Calculated properties

Pd₂Au₂Ag₃ [C2/m], (001) surface plane, t_film = 12.5 Å by EAM (force field) → surface energy per unit area 1.17 J/m^2
YTlSSe [P6₃mc], (112̄0) surface plane, t_film = 4.0 Å by HSE06 hybrid DFT → surface energy per unit area 0.43 J/m^2
CaAgGa₄ [C2/m], (110) surface plane, t_film = 10.2 Å by r2SCAN meta-GGA (remark: doubtful: the cells may differ in a second way, such as a distortion that only some of them made, so their differences needn't come from the stated change) → surface energy per unit area 0.73 J/m^2
AgSn₂Se₃ [Immm], (010) surface plane, t_film = 11.4 Å by DFT (PBEsol) → surface energy per unit area 0.25 J/m^2
ZrCo₄Ge₆ [I4̄2m], (100) surface plane, t_film = 9.2 Å by PET-OMat-S (machine-learned potential) → surface energy per unit area 1.57 J/m^2
CaScCuSe₃ [P2₁/m], (001) surface plane, t_film = 16.9 Å by DFT (PBEsol) → surface energy per unit area 0.38 J/m^2
La₃RhNi₂Sn₃ [P6̄2m], (101̄0) surface plane, t_film = 6.4 Å by DFT (PBEsol) → surface energy per unit area 1.25 J/m^2
Co₃Si [Cmcm], (001) surface plane, t_film = 7.3 Å by PET-OMat-S (machine-learned potential) → surface energy per unit area 2.44 J/m^2